DFT results

## C$_{14}$H$_{10}$ClN$_3$S$_2$ (P2$_1$, monoclinic)
r²SCAN+rVV10 results
energy spacing of the two uppermost valence bands: 0.00 eV

## CeRhAl (Pnma, orthorhombic)
r2SCAN meta-GGA results
Ce 5d PDOS per atom integrated over occupied states: 2.3
E$_F$-referenced center of mass of the occupied Ce 5d partial DOS: -2.49 eV
Ce 4f PDOS per atom integrated over occupied states: 1.1
E$_F$-referenced center of mass of the occupied Ce 4f partial DOS: -0.67 eV
Rh 4d PDOS per atom integrated over occupied states: 8.3
E$_F$-referenced center of mass of the occupied Rh 4d partial DOS: -2.78 eV

## Ca$_2$Pd$_4$CuGa$_3$ (P$\bar{4}$m2, tetragonal)
r2SCAN meta-GGA results
unscreened plasma energy of the conduction electrons: 4.75 eV
unscreened plasma energy (minimum over polarisation directions): 4.68 eV
energy of the lowest-lying plasmon: 10.74 eV
localized surface plasmon resonance quality factor −ε$_1$/ε$_2$ at 633 nm: 0.92
total solar absorptance of an opaque surface: 31 %
daylight transmission at 10 nm thickness: 36 %

## NaGaBr4 (Pnma)
r²SCAN+rVV10 results
mean net atomic charge of Na from Bader analysis: 0.89 e
mean net atomic charge of Ga from Bader analysis: 1.40 e
mean net atomic charge of Br from Bader analysis: -0.57 e